Task: estimate the r2SCAN meta-GGA result for CaSO4 (I41/amd).
Answer: elastic constant (C11) 150 GPa, elastic constant (C12) 13.9 GPa, elastic constant (C13) 52.3 GPa, elastic constant (C33) 228 GPa, elastic constant (C44) 45.5 GPa and elastic constant (C66) 6.9 GPa

Q: What does r2SCAN meta-GGA give for Ti2MoFe5B2 (P4/mbm)?
A: The elastic constant (C11) is 473 GPa, the elastic constant (C12) is 174 GPa, the elastic constant (C13) is 162 GPa, the elastic constant (C33) is 519 GPa, the elastic constant (C44) is 175 GPa and the elastic constant (C66) is 178 GPa.

Q: What does r2SCAN+rVV10 give for As2Te2S (No. 166)?
A: The elastic constant (C11) is 112 GPa, the elastic constant (C12) is 23.2 GPa, the elastic constant (C13) is 17.4 GPa, the elastic constant (C33) is 39.0 GPa, the elastic constant (C44) is 13.5 GPa and the elastic constant (C14) is -6.9 GPa.

Q: What does r2SCAN+U give for TiTa3(PO4)6 (P1)?
A: The elastic constant (C24) is -17.9 GPa, the elastic constant (C25) is -4.3 GPa, the elastic constant (C26) is 1.2 GPa, the elastic constant (C34) is 0.9 GPa, the elastic constant (C35) is 0.2 GPa and the elastic constant (C36) is -0.3 GPa.

Q: What does r2SCAN meta-GGA give for RhSi3P2 (No. 1)?
A: The elastic constant (C45) is -12.6 GPa, the elastic constant (C46) is -19.0 GPa and the elastic constant (C56) is 1.1 GPa.

Task: estimate the r2SCAN+rVV10 result for Sn2O3 (ditin trioxide) (No. 12).
Answer: elastic constant (C11) 42.7 GPa, elastic constant (C12) 26.3 GPa, elastic constant (C13) 21.8 GPa, elastic constant (C22) 223 GPa, elastic constant (C23) 20.5 GPa and elastic constant (C33) 61.5 GPa

Task: estimate the r2SCAN meta-GGA result for KTb2CuS4 (No. 63).
Answer: elastic constant (C11) 126 GPa, elastic constant (C12) 34.6 GPa, elastic constant (C13) 26.2 GPa, elastic constant (C22) 86.3 GPa, elastic constant (C23) 40.5 GPa and elastic constant (C33) 109 GPa

Q: What does r2SCAN+rVV10 give for AgAsSe3F6 (No. 12) (remark: elastically unstable)?
A: The elastic constant (C46) is 3.2 GPa.

Q: What does r2SCAN meta-GGA give for NbV4Ru5 (No. 123)?
A: The elastic constant (C11) is 405 GPa, the elastic constant (C12) is 170 GPa, the elastic constant (C13) is 188 GPa, the elastic constant (C33) is 367 GPa, the elastic constant (C44) is 91.7 GPa and the elastic constant (C66) is 95.2 GPa.

Q: What does r2SCAN meta-GGA give for Sc2InAl (No. 47)?
A: The elastic constant (C11) is 108 GPa, the elastic constant (C12) is 59.8 GPa, the elastic constant (C13) is 58.7 GPa, the elastic constant (C22) is 122 GPa, the elastic constant (C23) is 58.0 GPa and the elastic constant (C33) is 108 GPa.

Task: estimate the r2SCAN+rVV10 result for Sr2GeTe2S2 (No. 11).
Answer: elastic constant (C44) 22.2 GPa, elastic constant (C55) 25.4 GPa, elastic constant (C66) 15.9 GPa, elastic constant (C15) -7.7 GPa, elastic constant (C25) 1.8 GPa and elastic constant (C35) 7.7 GPa

Task: estimate the r2SCAN meta-GGA result for rock-salt protactinium mononitride.
Answer: elastic constant (C11) 441 GPa, elastic constant (C12) 130 GPa and elastic constant (C44) 75.2 GPa

Task: estimate the r2SCAN meta-GGA result for Rh8Zn5B4 (No. 65).
Answer: elastic constant (C44) 94.2 GPa, elastic constant (C55) 83.6 GPa and elastic constant (C66) 61.0 GPa

Task: estimate the r2SCAN meta-GGA result for Hf2RuPdBi2 (No. 122).
Answer: elastic constant (C11) 197 GPa, elastic constant (C12) 95.3 GPa, elastic constant (C13) 95.9 GPa, elastic constant (C33) 201 GPa, elastic constant (C44) 53.3 GPa and elastic constant (C66) 51.6 GPa

Task: estimate the r2SCAN+rVV10 result for C16H16N6O8 (C2).
Answer: elastic constant (C11) 21.9 GPa, elastic constant (C12) 10.9 GPa, elastic constant (C13) 4.8 GPa, elastic constant (C22) 42.1 GPa, elastic constant (C23) 14.4 GPa and elastic constant (C33) 59.0 GPa

Q: What does r2SCAN+rVV10 give for LaAgGeTe3 (No. 11)?
A: The elastic constant (C46) is -2.6 GPa.

Task: estimate the r2SCAN meta-GGA result for WRh2Ir (No. 40).
Answer: elastic constant (C11) 614 GPa, elastic constant (C12) 222 GPa, elastic constant (C13) 215 GPa, elastic constant (C22) 566 GPa, elastic constant (C23) 204 GPa and elastic constant (C33) 569 GPa

Task: estimate the r2SCAN+U result for Ca2CoWO6 (No. 12).
Answer: elastic constant (C44) 63.0 GPa, elastic constant (C55) 66.3 GPa, elastic constant (C66) 50.0 GPa, elastic constant (C15) -16.7 GPa, elastic constant (C25) -7.0 GPa and elastic constant (C35) -26.5 GPa

Task: estimate the r2SCAN+U result for Ba2NiTe4O10Cl2 (No. 2).
Answer: elastic constant (C45) 7.6 GPa, elastic constant (C46) -9.0 GPa and elastic constant (C56) -8.8 GPa

Q: What does r2SCAN meta-GGA give for Y2RuAu (No. 123)?
A: The elastic constant (C11) is 179 GPa, the elastic constant (C12) is 61.2 GPa, the elastic constant (C13) is 78.1 GPa, the elastic constant (C33) is 147 GPa, the elastic constant (C44) is 38.1 GPa and the elastic constant (C66) is 29.7 GPa.

Q: What does r2SCAN meta-GGA give for Ta5Mo4Au (P4/mmm)?
A: The elastic constant (C11) is 352 GPa, the elastic constant (C12) is 179 GPa, the elastic constant (C13) is 166 GPa, the elastic constant (C33) is 340 GPa, the elastic constant (C44) is 59.2 GPa and the elastic constant (C66) is 53.9 GPa.

Task: estimate the r2SCAN+rVV10 result for hexagonal Na3Sb (P63/mmc).
Answer: elastic constant (C11) 48.1 GPa, elastic constant (C12) 15.6 GPa, elastic constant (C13) 4.3 GPa, elastic constant (C33) 52.3 GPa and elastic constant (C44) 9.6 GPa

Task: estimate the r2SCAN meta-GGA result for Co3Ni5 (No. 65).
Answer: elastic constant (C11) 270 GPa, elastic constant (C12) 163 GPa, elastic constant (C13) 239 GPa, elastic constant (C22) 326 GPa, elastic constant (C23) 157 GPa and elastic constant (C33) 257 GPa

Task: estimate the r2SCAN+rVV10 result for Ba2Ag2SeS2 (No. 12).
Answer: elastic constant (C46) 0.2 GPa

Task: estimate the r2SCAN+U result for Ce(OH)2Cl (No. 11).
Answer: elastic constant (C44) 34.1 GPa, elastic constant (C55) 12.5 GPa, elastic constant (C66) 42.4 GPa, elastic constant (C15) -4.1 GPa, elastic constant (C25) 4.2 GPa and elastic constant (C35) -1.1 GPa

Q: What does r2SCAN meta-GGA give for MgIn3Ga (P-1)?
A: The elastic constant (C24) is 1.3 GPa, the elastic constant (C25) is 0.8 GPa, the elastic constant (C26) is 0.2 GPa, the elastic constant (C34) is 0.1 GPa, the elastic constant (C35) is 0.4 GPa and the elastic constant (C36) is 0.1 GPa.

Task: estimate the r2SCAN meta-GGA result for Ca2PdSi2 (No. 12).
Answer: elastic constant (C44) 47.6 GPa, elastic constant (C55) 42.4 GPa, elastic constant (C66) 47.0 GPa, elastic constant (C15) -8.7 GPa, elastic constant (C25) 8.4 GPa and elastic constant (C35) 0.5 GPa

Q: What does r2SCAN meta-GGA give for Zr4IrPd (Cmmm)?
A: The elastic constant (C11) is 222 GPa, the elastic constant (C12) is 114 GPa, the elastic constant (C13) is 110 GPa, the elastic constant (C22) is 179 GPa, the elastic constant (C23) is 113 GPa and the elastic constant (C33) is 226 GPa.

Q: What does r2SCAN meta-GGA give for ScZr2NiIr2Al3 (No. 38)?
A: The elastic constant (C44) is 62.7 GPa, the elastic constant (C55) is 97.4 GPa and the elastic constant (C66) is 93.7 GPa.

Task: estimate the r2SCAN+rVV10 result for AgInSiSe4 (No. 82).
Answer: elastic constant (C11) 55.1 GPa, elastic constant (C12) 28.4 GPa, elastic constant (C13) 31.3 GPa, elastic constant (C33) 51.9 GPa, elastic constant (C44) 25.8 GPa and elastic constant (C66) 28.4 GPa

Task: estimate the r2SCAN meta-GGA result for Ru3PdAl4 (No. 47).
Answer: elastic constant (C11) 345 GPa, elastic constant (C12) 141 GPa, elastic constant (C13) 134 GPa, elastic constant (C22) 366 GPa, elastic constant (C23) 130 GPa and elastic constant (C33) 360 GPa

Task: estimate the r2SCAN meta-GGA result for Zr6MnSn2 (P-62m).
Answer: elastic constant (C11) 180 GPa, elastic constant (C12) 72.9 GPa, elastic constant (C13) 82.1 GPa, elastic constant (C33) 109 GPa and elastic constant (C44) 69.5 GPa